DFT results

Within r2SCAN, Cu on Al's site in rhombohedral LaAlO3 [R-3c] (charge +2) (remark: such values missed their lab check; the ground state's spin is unsure) is found to have an average change in oxygen 1s binding energy from its perfect-crystal value for 6 atoms 1.9 Å from the defect center (initial-state approximation) of 1.26 eV and an average change in oxygen 1s binding energy from its perfect-crystal value for 2 atoms 4.3 Å from the defect center (initial-state approximation) of 0.38 eV.

C on O's site next to Ta on Hf's site in HfZrO4 [Pc] (polar orthorhombic phase, Hf and Zr in alternate (001) planes, charge -3, on the O site with 2 Hf at 2.13 to 2.25 Å and 2 Zr at 2.13 to 2.26 Å) was studied in r2SCAN (remark: such values missed their lab check), where its O 1s initial-state CLS (binding-energy scale, perfect-crystal reference) of one atom at a distance of 3.2 Å from the defect centre equals -0.49 eV, its O 1s initial-state CLS (binding-energy scale, perfect-crystal reference) of one atom at a distance of 3.3 Å from the defect centre equals -0.50 eV, its O 1s initial-state CLS (binding-energy scale, perfect-crystal reference) of one atom at a distance of 3.5 Å from the defect centre equals -0.38 eV, its O 1s initial-state CLS (binding-energy scale, perfect-crystal reference) of one atom at a distance of 3.6 Å from the defect centre equals -0.46 eV and its O 1s initial-state CLS (binding-energy scale, perfect-crystal reference) of one atom at a distance of 4.4 Å from the defect centre equals -0.59 eV.